r2SCAN+rVV10//rev-vdW-DF2 predicts that the reaction Co(CH3CH(CH2)NC(CH3)NCH(CH3)CH3)* → Co* + CH3CH(CH2)NC(CH3)NCH(CH3)CH3* on Co/Si-terminated CoSi(100) precovered with 15.4 Si per nm² (slab area 1.56 × 10⁻¹⁴ cm² per cell) (remark: this method puts whole depositions too far uphill; the surface itself rearranges; the layer rearranges into a higher form than its reference, and a lower one may exist; the layer rearranges into a lower form than its reference; an adsorbed state may be short-lived; the layer is metastable; the slab's lower magnetic state isn't used) has a Δ_rE for separately adsorbed species of -0.39 eV.